Task: estimate the PBEsol result for YScTi2O7 in C2 (-2% uniaxial strain along [100]).
Answer: V/N 13.7 Å³/atom

Q: What does PET-OMAD-S (machine-learned potential) give for InGa2AlSb4 in No. 8 (remark: without LO-TO splitting)?
A: The highest-frequency Γ mode without LO–TO splitting is 306 1/cm.